We ran r2SCAN with semicore states on an O atom (bonded to 3 In and 1 Ga at 1.94 to 2.38 Å) in amorphous In-Ga-O with In:Ga = 1:1 (quenched structure 6, no defects) (remark: such values missed their lab check; a learned potential made the glass) and found that its quadrupole coupling C_Q of ¹⁷O is -2.01 MHz.

When one H2S molecule on free-standing monolayer h-BN with a 16-atom hole (four rings, fused as in pyrene) whose 10 rim atoms each carry one H (the relaxed defect's two sides differ, and one is called the upper) is calculated with rev-vdW-DF2 on r2SCAN+rVV10 geometries (remark: r2SCAN+rVV10 missed its lab check on the few such cases measured), the adsorption energy (in its physisorption well on the upper side, negative if bound) is -0.300 eV.

We ran harmonic transition-state theory on optB88-vdW//rev-vdW-DF2 on WCl5(a) → WCl4(a) + Cl(a) on Si-terminated t-WSi2(112) predosed to a coverage of 5.6 I atoms/nm² (cell cross-section 1.24 nm^2) (remark: the same calculation in rev-vdW-DF2 missed its lab check on clean surfaces' barriers; the layer has a lower arrangement that the search missed; the surface itself rearranges; the layer rearranges into a higher form than its reference, and a lower one may exist; may include a further rebuilding of the surface; any barrier to entering the layer is left out; may be too fast, as any rise to the separated fragments isn't counted) and found that its log10 of the reaction probability per collision from the gas (300 °C, if the layer doesn't block it) is -2.1.

When a C atom (in C2H5; bonded to 2 H and C, and to Pt of the surface; one of 2 alike) of reacted AlEt3 (split into C2H5Al (on Pt) and 2 × C2H5 (on Pt)) on clean Pt(111) (at a coverage of 0.94/nm²) is calculated with RPBE ΔSCF on r2SCAN+rVV10 geometries (remark: not checked against measurements; other products may be lower), the core-level C 1s binding-energy shift (relative to C bonded to 2 H, C and Al in gaseous AlEt3, after adding the adsorbate-free surface's work function) is -0.49 eV.

We ran r2SCAN on the recoil ejection of GaBr from the surface of restructured form of amorphous InGaZnO4 with OH, subsequently with OH swapped for Br at 5.2/nm² (kick along the outward normal to the group GaBr as a whole with ligands that it shared with its neighbours, which has 4 Ga-O and 1 Br-In bonds to the surface and whose Ga lies 2.33 Å below the highest atom, 1.16 nm² cell at 0 K) (remark: a learned potential made the glass) and found that its mean Bader charge of the O bonded to it (before the kick) is -1.27 e.

When acetic acid adsorbed on amorphous Si3N4 with 4.3 F and 4.3 NH per nm² (undissociated, 0.86 molecules/nm²) is calculated with r2SCAN+rVV10 (remark: one small patch, and a learned potential made the glass; the surface is metastable, as it has a lower form; at best metastable, as a reacted form is lower in r2SCAN+rVV10), the shortest hydrogen bond (O-H···N, from the adsorbate's H to the acceptor) is 1.96 Å, the largest change in C-O bond length on adsorption is -0.029 Å, the largest change in O-H bond length on adsorption is 0.020 Å and the largest change in C-H bond length on adsorption is 0.008 Å.

When P4̅m2 InAlP2 with Si at 3.4×10²⁰ cm⁻³ on 1.56% of P sites (chemically ordered alloy, periodic neutral impurities, r2SCAN lattice of the undoped host, spin-orbit coupling neglected) is calculated with LAK on r2SCAN geometries (remark: not checked against measurements; other states lie between the host-like edges), the computed change in the band gap on doping (between the host-like band edges) is -0.026 eV.

When an O atom (bonded to 2 In and 2 Zn at 1.98 to 2.12 Å) in amorphous In-Zn-O with In:Zn = 1:3 (quenched structure 5, no defects) is calculated with r2SCAN with semicore states (remark: such values missed their lab check; a learned potential made the glass), the quadrupole coupling C_Q of ¹⁷O is -2.15 MHz.

We ran rev-vdW-DF2 on the dissociation step *Al(CH3)3 → *Al(CH3)2 + *CH3 on the (0001) facet of Co (remark: this method missed its lab check; it probably has a faster way to split; an earlier saddle may be higher; a reactant or product has no intact minimum; further bonds break past the saddle) and found that its energy of the transition state relative to the gas-phase reactant is -1.34 eV.

When an O atom (bonded to 1 In, 1 Ga and 1 Zn; to 2 In and 1 Ga without the defect; 2.85 Å from the defect) at interstitial H (charge -1; as a hydroxyl; nearest metals Ga at 2.5 Å, In at 2.7 Å, In at 2.9 Å, In at 2.9 Å and In at 2.9 Å) in amorphous oxide with a metal composition of In:Ga:Zn = 10:1:1 is calculated with r2SCAN (remark: not checked against measurements; a learned potential made the glass; metals trap two of the electrons, and in HSE06 such forms are almost never as stable as charge +1; without the cell's charged background, about 0.2 eV higher per unit of positive charge; with the core hole its sign may differ), the initial-state O 1s binding-energy shift (relative to its element's mean in the defect-free film) is -0.35 eV and the initial-state O 1s binding-energy shift (relative to the same atom without the defect) is -0.24 eV.

We ran LAK on r2SCAN geometries on a Zn atom (neighbours O at 1.93, 2.08 and 2.09 Å; H at 1.63 and 2.19 Å; nearest metal Zn at 2.72 Å; 1.63 Å from the defect) at an O vacancy holding two H (charge 0; as two H on metals; the missing O was bonded to 4 Zn; nearest metals Zn at 2.0 Å, Zn at 2.1 Å, Zn at 2.4 Å, Zn at 2.8 Å and Zn at 2.9 Å) in amorphous Ga-Zn oxide (Ga:Zn = 1:5) (remark: such values missed their lab check; a learned potential made the glass; includes a lasting rearrangement of the glass) and found that its quadrupole coupling C_Q of ⁶⁷Zn is -22.4 MHz and its field-gradient asymmetry η is 0.77.

When strontium and germanium co-doped zinc blende GaN, 16.7 at.% Sr and 16.7 at.% Ge on the cation sublattice (fully relaxed, single Ga32Sr8Ge8N48 SQS) is calculated with PBEsol (remark: not checked against measurements), the lattice constant a is 4.654 Å.

We ran r2SCAN+rVV10 on the reaction As4(g) → As4* (adsorption of a growth species) on clean InP(110) (1.47 nm² cell) (remark: not checked against measurements) and found that its adsorption energy (negative if bound) is -0.84 eV.

We ran DD-r2SCAN on Ni_Ti in tetragonal TiSrO3 (I4/mcm) (spin magnetic moments of 1 and 2 μB in charge states -1 and -2, respectively) (remark: one charge is never the lowest (negative U); depends on the cell's size; may include a distortion of the host itself; such values missed their lab check) and found that its emission width at 0 K (electron capture at charge -1) is 0.60 eV.

We ran r2SCAN on a Mo atom (bonded to 1 O at 2.13 Å, 1 B at 2.17 Å and 8 Mo at 2.46 to 3.01 Å; bonded to the added B; 0.3 Å into the electrode from the electrode's outer plane) at interstitial B (1.2 Å outside the electrode's outer plane) in a stack of amorphous Al2O3 film with Mo(110) top and bottom electrodes and 6.2 × 10¹⁴ cm⁻² of extra oxygen (remark: one small model of the interface; the stack has a lower, rebuilt form; includes a wider rearrangement of the stack; atoms move off their sites) and found that its Bader charge of Mo (ground state) is 0.30 e.

We ran one-shot HSE06 on r2SCAN+rVV10 orbitals and geometries on an m-ZrO2 (001) slab in vacuum (P21/c, 6 cation layers) (2 Dy_Zr and 1 V_O in a bare 2×1 cell of 54 Å², dopants in the first subsurface cation layer) (remark: not checked against measurements; includes a lasting rearrangement of the host) and found that its solution energy (taking up bixbyite Dy2O3 and giving off monoclinic ZrO2) is -0.094 eV per Dy.

We ran r2SCAN ΔSCF on r2SCAN+rVV10 geometries on a Cl atom (bonded to 3 Au of the surface) of the adsorbed product of the step MoO2Cl2 → MoO2Cl* + Cl* on bare Au(111) (coverage 0.86 per nm²) (remark: its lab check passed, but had no case like this; the real surface's full reconstruction is left out; the product may have lower forms) and found that its core-level Cl 2p3/2 binding energy (from the Fermi level, calibrated to one measured line) is 197.45 eV.

When an α-In2Se3-type monolayer of In2S2Se (S-In-Se-In-S from the bottom) (in a form with sixfold metals and the middle anion off-centre, on the polar form's lattice) is calculated with r2SCAN+rVV10 (remark: not checked against measurements), the energy relative to the polar form is -70.81 meV per 5-atom cell.

When an O atom (bonded to 2 In and 1 Zn; 3.41 Å from the defect) at an O vacancy with one H 2.0 Å away (charge -1; as H on metal; the missing O was bonded to 1 In and 3 Zn; the metals nearest to the vacant site are In at 1.6 Å, Zn at 1.9 Å, Zn at 2.1 Å, Zn at 2.6 Å and Zn at 3.3 Å) in amorphous In-Zn-O with In:Zn = 1:1 is calculated with r2SCAN (remark: not checked against measurements; a learned potential made the glass; it may ionize in a larger cell; metals trap two of the electrons, and in HSE06 such forms are almost never as stable as charge +1; without the cell's charged background, about 0.2 eV higher per unit of positive charge; with the core hole its sign may differ), the initial-state O 1s binding-energy shift (relative to its element's mean in the defect-free film) is -0.64 eV and the initial-state O 1s binding-energy shift (relative to the same atom without the defect) is 0.00 eV.

We ran HSE06 on r2SCAN geometries on α-Ga2O3 (R-3c) with Hf on 6.25% of the Ga sites (2.6×10²¹ cm⁻³) (periodic array of neutral dopants, at the undoped r2SCAN lattice, no spin-orbit coupling) (remark: this method missed its lab check) and found that its optical effective mass along c (undoped host with as many electrons in rigid bands) is 0.538 m_e and its optical effective mass perpendicular to c (undoped host with as many electrons in rigid bands) is 0.501 m_e.

We ran rev-vdW-DF2 on CH3 adsorbed on Si-terminated MnP-type RhSi(011) (axes b < a < c) precovered with 8.8 Cl per nm² (cell cross-section 1.58 nm^2) and found that its net Bader charge on the adsorbate is -0.57 e, its work function change on adsorption is -0.12 eV and its highest harmonic wavenumber of the adsorbate is 3062 cm-1.

When an O atom (bonded to 1 In and 2 Ga; 3.06 Å from the defect) at interstitial H (charge -1; as a hydroxyl; nearest metals In at 2.6 Å, In at 2.6 Å, Ga at 2.7 Å, Ga at 2.8 Å and Ga at 3.0 Å) in amorphous oxide with a metal composition of In:Ga:Zn = 1:2:1 is calculated with r2SCAN (remark: not checked against measurements; a learned potential made the glass; metals trap two of the electrons, and in HSE06 such forms are almost never as stable as charge +1; includes a lasting rearrangement of the glass; without the cell's charged background, about 0.2 eV higher per unit of positive charge; with the core hole its sign may differ), the initial-state O 1s binding-energy shift (relative to its element's mean in the defect-free film) is 0.01 eV and the initial-state O 1s binding-energy shift (relative to the same atom without the defect) is 0.02 eV.

We ran RPBE//rev-vdW-DF2 on the dissociation of adsorbed SiH2I2 into adsorbed SiH2I and adsorbed I on the Si-terminated (111) surface of CoSi2 precovered with 3.4 ethylcyclopentadienyl (EtCp) per nm² (cell cross-section 1.49 nm^2) (remark: not checked against measurements; the layer rearranges into a higher form than its reference, and a lower one may exist; the layer has a lower arrangement that the search missed) and found that its reaction energy (each species adsorbed separately) is -0.68 eV.

We ran HSE06 on Rh_Al in cubic indium aluminum arsenide In3AlAs4 (P-43m) (ordered phase of the alloy) and found that its distance from the Rh atom to its nearest neighbour, As (charge 0) is 2.41 Å, its displacement of the Rh atom from the lattice site (charge 0) is 0.01 Å, its distance from the Rh atom to its nearest neighbour, As (charge -1) is 2.45 Å and its displacement of the Rh atom from the lattice site (charge -1) is 0.01 Å.

When the ligand transfer F* + Zn(CH3)2 → CH3* + ZnF(CH3), which hands CH3 to a top Si atom (originally bonded to 3 O and 1 F) on amorphous SiO2 with 4.1 F per nm² (1.45 nm² cell) is calculated with RPBE//r2SCAN+rVV10 (remark: not checked against measurements; one patch of a glass that a learned potential made; the surface is metastable, as it has a lower form), the adsorption energy before reaction (negative if bound) is 0.33 eV, the reaction energy (from the separated reactants to the separated products) is 0.22 eV, the reaction energy (from the separated reactants to the adsorbed products, before desorption) is 0.32 eV and the desorption energy of the gaseous product is -0.10 eV.

We ran HSE06 ΔSCF on r2SCAN geometries on the v_Zn–Na_Zn pair in zinc blende ZnS (charge -1, atom: Na with 5 S at 2.61 to 2.89 Å and 2 Zn at 2.97 Å, part of the defect) (remark: such values missed their lab check, which had only other elements) and found that its core-level Na 1s binding-energy shift (relative to Na on Zn's site at charge -1) is 0.88 eV.

We ran PBEsol on r2SCAN+rVV10 geometries on a Wulff-shaped particle of zinc blende (F-43m) ZnO (Δμ_w = -1.5 eV relative to an isolated H2O molecule at 0 K, surface and bulk energies only) (remark: the same calculation in r2SCAN+rVV10 missed its lab check) and found that its equivalent sphere diameter below which it is more stable than the wurtzite (P63mc) phase (at that phase's density) is 4.6 nm.

When ZrO2:(Sc,Cl) in the polar Pca2₁ phase, 3.12% cation-site Sc and 1.56% anion-site Cl (stress-free, single Zr31ScO63Cl special quasirandom structure, collective polarization reversal through the nonpolar tetragonal intermediate) is calculated with r2SCAN+rVV10, the mean travel of the anions relative to the cations is 0.587 Å and the effective charge of an anion over its travel is -1.92 e.

When an F atom (bonded to Ge of the surface) of reacted NF3 (split into F2N (on Ge) and F (on Ge)) on Ge(100)-(2×1), with one OH and one H on each dimer, and every OH on the same side of the row (coverage 0.78 per nm²) is calculated with PBEsol ΔSCF on r2SCAN+rVV10 geometries (remark: not checked against measurements; other products may be lower), the core-level F 1s binding-energy shift (relative to F bonded to N in gaseous NF3) is -5.75 eV.

When the Ni adatom defect in free-standing monolayer WTe2 (2H phase) is calculated with r2SCAN+rVV10, the most stable charge with Fermi level in mid gap is 0.00 e.

We ran HSE06 on r2SCAN geometries on an O atom (bonded to 3 Ga; 3.61 Å from the defect) at interstitial H (charge -1; as H on metal; nearest metals Zn at 1.6 Å, Zn at 2.0 Å, Zn at 3.2 Å, Ga at 3.2 Å and Zn at 3.5 Å) in amorphous Ga-Zn-O with Ga:Zn = 1:1 (remark: such values missed their lab check; a learned potential made the glass; usually not the lowest form at this charge) and found that its quadrupole coupling C_Q of ¹⁷O is 5.85 MHz.

When the P_C–Mg_Si pair in 4H-SiC (P6_3mc) (4H polytype, charge +1, spin 1, on the quasi-cubic site of C and the quasi-cubic site of Si, about Cs symmetry, nucleus: Mg with 4 C at 2.02 to 2.44 Å and 1 P at 2.36 Å, part of the defect, 2.11 Å from the atom with the most spin) is calculated with DD-PBE0 on HSE06 geometries (remark: the isotropic part lacks core polarization), the isotropic ²⁵Mg hyperfine coupling a is -2.07 MHz and the axial ²⁵Mg hyperfine coupling b (A∥ = a + 2b) is -1.34 MHz.